{"compound": "BaNi5Ga3", "space_group": "Pmm2", "method": "DFT (r2SCAN)", "net spin moment [μ_B/atom]": 0.00}
{"compound": "monoclinic YV31C31H", "space_group": "C2/m", "method": "DFT (r2SCAN)", "net spin moment [μ_B/atom]": 0.00}